With DFT-r2SCAN, we obtain for the neutral V_Mo defect in MoNbSi (Pnma, orthorhombic) (24-site supercell) a mean outward shift of the defect site's first shell of neighbours of -0.062 Å and a largest shift of a host atom of 0.234 Å.